Computed values

When a shorted capacitor of polar (Pca21) Hf0.5Zr0.5O2 (001) between Ti-ended TiN(111) electrodes (8 cation planes thick, ordered alloy, rock-salt TiN strained to fit the film, abrupt single-domain model, polarization counted from cubic fluorite, with Nb in place of the metal of the electrode's first plane at its top interface, polarized away from the top interface) is calculated with PBEsol on r²SCAN+rVV10 geometries (remark: the same calculation in HSE06 missed its lab check; the film became distorted at an interface), the electron barrier (interface that the polarization points away from) is 0.84 eV, the electron barrier (interface that the polarization points toward) is 0.33 eV, the hole barrier (interface that the polarization points away from) is 3.17 eV and the hole barrier (interface that the polarization points toward) is 3.68 eV.